Within optPBE-vdW, a (101)-oriented tetragonal La₂BiTe surface (No. 141) (11.6 Å thin film) is found to have a calculated VBM–CBM gap of 0.00 eV.

orthorhombic Cd₅ZnS₄Te₂ (No. 25) was studied in r²SCAN, where its calculated VBM–CBM gap equals 0.88 eV.

Within HSE, orthorhombic Ba₂Cu₃O₅ (No. 71) is found to have a calculated VBM–CBM gap of 0.00 eV.

rhombohedral NdAlH₆ (No. 166) was studied in GGA-PBEsol, where its calculated VBM–CBM gap equals 0.00 eV.